an O vacancy with 2 N in place of 2 O beside it near the interface of amorphous HfO2 on amorphous InGaZn4O7, 0.2 Å into the amorphous HfO2 from interface 1 by r2SCAN (remark: one site in one model; shallow levels aren't counted; involves a charge at which two N have bonded as N2 or its anion; the defect moves or rebonds away from this site; its depth differs with its charge) -> only stable charge state within the gap of amorphous InGaZn$_{4}$O$_{7}$ 6 e
gaseous TiCl4(NMe3), name: tetrachloro(trimethylamine)titanium by binary-encounter-Bethe (BEB) theory on G0W0 levels//ωB97X-D3(BJ) (remark: not checked against measurements) -> total electron-impact ionization cross section at 100 eV 27.7 Å², total electron-impact ionization cross section at 200 eV 21.7 Å², total electron-impact ionization cross section at 500 eV 12.6 Å², total electron-impact ionization cross section at 1000 eV 7.58 Å²
adsorbed SiF + adsorbed H → adsorbed HF + adsorbed Si over Rh(100) by rev-vdW-DF2 -> d(F–Si) at the transition state for the bond being cleaved 1.99 Å, transition-state F–H distance for the bond being formed 1.11 Å, absolute value of the transition-state imaginary frequency, frozen slab 658 cm⁻¹, net QTAIM charge on the adsorbate in the transition state 0.86 e, zero-point energy contribution to the forward activation barrier -0.04 eV
4H-SiC (space group P6$_{3}$mc), $\mathrm{V_{Si}}$–$\mathrm{N_{C}}$ center, on a hexagonal C lattice site and a quasi-cubic Si lattice site, total spin moment 2 μB in the -1 charge state and 1 μB in the -2 charge state by HISS (remark: such values missed their lab check) -> vertical optical emission energy, conduction band to defect, charge -1 before capture 0.61 eV, vertical optical ionization energy, electron to the conduction band, initial charge state -2 1.44 eV, vertical transition energy for radiative hole capture, initial charge state -2 2.24 eV, E$_{abs}$ for hole photoemission to the valence band from q = -1 (vertical) 3.07 eV
ZrI–I bond-breaking step ZrI$_{2}$* → ZrI* + I* on Al-terminated D023-ZrAl$_{3}$(110) by rev-vdW-DF2 -> d(Zr–I) at the transition state for the bond being cleaved 4.90 Å, absolute value of the transition-state imaginary frequency, frozen slab 9 cm⁻¹, net QTAIM charge on the adsorbate in the transition state -0.19 e, zero-point energy contribution to the forward activation barrier 0.00 eV
cluster of 3 iron atoms on hydroxylated monoclinic HfO$_{2}$($\bar{1}$11) with 2.3 terminal OH per nm² and 2.3 bridging OH per nm², minimum-energy configuration found, non-reacted with the surface by PBEsol (remark: the same calculation in r2SCAN+rVV10 missed its lab check; rests on an intact structure that is metastable against reacting with the surface) -> binding energy per atom relative to isolated adatoms (positive = bound) 1.15 eV, E/atom above the bulk metal 2.37 eV, E$_{bind}$ per atom, free-atom reference (positive = stable) 3.29 eV
amorphous multicomponent oxide with In, Ga and Zn cations in a mole ratio of 5:1:6, O atom (of a hydroxyl; neighbours Zn at 2.04 Å (which has 4 O), Ga at 2.15 Å (5 O), In at 2.31 Å (5 O); H at 0.967 Å; 0.97 Å from the defect) at interstitial H (charge -1; as a hydroxyl; nearest metals Zn at 2.5 Å, Zn at 2.6 Å, Ga at 2.7 Å, In at 2.7 Å and In at 2.8 Å) by r2SCAN ΔSCF (remark: a learned potential made the glass; it may ionize in a larger cell; metals trap two of the electrons, and in HSE06 such forms are almost never as stable as charge +1; includes a lasting rearrangement of the glass; without the cell's charged background, about 0.2 eV higher per unit of positive charge) -> ΔBE(O 1s) relative to the O mean in the defect-free film 1.55 eV
anatase TiO$_{2}$(101) without adsorbates, ligand transfer O* + CCl4 → O-CCl3* + Cl*, which hands Cl to a top Ti atom (originally bonded to 5 O), surface unit cell of 1.55 nm² by r2SCAN+rVV10 (remark: the saddle may be that of another motion) -> transition-state Bader charge of the reacting Ti atom 2.32 e, transition-state Bader charge of the reacting O atom -1.08 e, transition-state Bader charge of the reacting C atom 0.49 e, transition-state Bader charge of the reacting Cl atom -0.66 e
the reaction SiH2I2* → SiHI2* + H* on Si-terminated tetragonal MoSi2(112) precovered with 5.6 I per nm², 1.24 nm² cell by r2SCAN+rVV10//rev-vdW-DF2 (remark: the same calculation in rev-vdW-DF2 missed its lab check on clean surfaces' barriers; the surface itself rearranges; the barrier may be far too high, as the path may not begin at the reactant's lowest pose; the layer rearranges into a higher form than its reference, and a lower one may exist; the search may have missed a lower arrangement of the layer) -> energy barrier for the surface reaction from the adsorbed initial state 1.47 eV
clean Au(111), band of the antisymmetric C-H stretch of CH3 bonded to Si (6 modes per cell) at the reacting site after the step SiMe3(NMe2) → SiMe3* + NMe2*, 1.2 nm² supercell by r2SCAN+rVV10 (remark: such values missed their lab check in r2SCAN+rVV10; the real surface's full reconstruction is left out; the product may have lower forms) -> minimum harmonic wavenumber among the band's modes 3069 cm⁻¹, ν̃_harm of the band's highest-wavenumber component 3101 cm⁻¹
interstitial boron near the interface between amorphous SiO$_{2}$ and the underlying amorphous InGaZnO$_{4}$, distance to interface 2 = 0.6 Å, in a-SiO$_{2}$, CN(O) = 3 at q = +3, CN(O) = 3 at q = +1 by HSE06 (remark: one site in one model; a metastable level; not converged with the cell's size; this method missed its lab check) -> ε(+2/+1) − E$_{VBM}$, a-InGaZnO$_{4}$ 1.62 eV, energy from the +2/+1 transition level up to the amorphous InGaZnO$_{4}$ CBM 1.01 eV, ε(+2/+1) − E$_{VBM}$, a-SiO$_{2}$ 2.73 eV, energy from the +2/+1 transition level up to the amorphous SiO$_{2}$ CBM 4.74 eV
Cu (space group Fm-3m), ordered alloy with Zn on 1 of 16 Cu sites, neutral Cu15Zn cell of symmetry Im-3m, in tension along [110], other stresses relaxed by r2SCAN -> [001] lateral strain at a longitudinal tensile strain of 1% -0.8 %, [001] lateral strain at a longitudinal tensile strain of 2.5% -2.1 %, [001] lateral strain at a longitudinal tensile strain of 5% -4.5 %, [001] lateral strain at a longitudinal tensile strain of 6.2% -5.7 %, [001] lateral strain at a longitudinal tensile strain of 7.5% -7.1 %, [001] lateral strain at a longitudinal tensile strain of 8.1% -7.8 %